First-principles data

Q: What does r2SCAN-D4//ωB97X-D3(BJ) give for gaseous WBr4⁻ (quartet, anion of: tungsten tetrabromide) (remark: the doublet is spin-contaminated, so the true gap may differ much)?
A: The electronic energy of the doublet relative to the quartet is 0.34 eV.

Task: estimate the r2SCAN+rVV10 result for an isolated Ne atom on free-standing pristine single-layer 1H-MoSe₂ (at the bottom of the physisorption potential well).
Answer: distance from the sheet's mid-plane 4.63 Å, Bader charge of Ne -0.01 e, shortest distance from the guest Ne to the sheet's Se 3.51 Å, largest displacement of an atom of the sheet 0.00 Å and net spin moment 0.00 μB

Task: estimate the rev-vdW-DF2 result for the reaction MoCp(CO)(NO)* → MoCp(CO)* + NO* on Mo(110) (remark: this method puts whole depositions too far uphill; close to its periodic image, so may depend on the cell's size).
Answer: reaction energy (each species adsorbed separately) 0.44 eV

Q: What does DD-RSH-CAM give for the Si interstitial in In₃AlAs₄ (P4̄3m) (ordered phase of the alloy)?
A: The distance from the Si atom to its nearest neighbour, As (charge +2) is 2.54 Å and the distance from the Si atom to its nearest neighbour, As (charge 0) is 2.39 Å.